compound; system; functional; remark; result
the reaction AlI3* → AlI2* + I* on Al/Sc-terminated Al3Sc(111) precovered with 2.5 acac per nm²; 2.03 nm² cell, acac: acetylacetonate; harmonic transition-state theory on rev-vdW-DF2; "this method missed its lab check on clean surfaces' barriers; the layer rearranges into a higher form than its reference, and a lower one may exist; any barrier to entering the layer is left out; may be too fast, as any rise to the separated fragments isn't counted"; log10 of the reactive sticking coefficient at 300 °C, neglecting site blocking by the layer 0.0
(Zn, Ta) co-doped anatase TiO₂ (1 Zn_Ti + 2 Ta_Ti in 16 f.u.); lowest-energy configuration found, relaxed to zero stress, space group P4̄m2, parent anatase axes with a ≤ b; PBEsol on r2SCAN+rVV10 geometries; this method missed its lab check; "ε_∞,aa 6.50; clamped-ion permittivity along the b axis 6.50; optical-frequency dielectric constant for E ∥ c 5.87"